DFT results

formula	symmetry	case	method	remark	result
Pd₃S	No. 63	r2SCAN-relaxed structure, b < c < a	r2SCAN meta-GGA	-	Fermi velocity averaged over the Fermi surface 4.81 ×10⁵ m/s
the aqueous cleavage of the Ge-H bond of GeH3-H by HF	-	3 further explicit waters, etchant at 1 mol/L, an alternative to the lowest path found, associative path	ωB97M-V/C-PCM//B3LYP-D4	this method missed its lab check; ωB97M-V's barriers for Ge and SiGe are far above those from measured etch rates	Gibbs energy of activation at 25 °C taken as the largest increase from the reactants or any preceding minimum 170.7 kJ/mol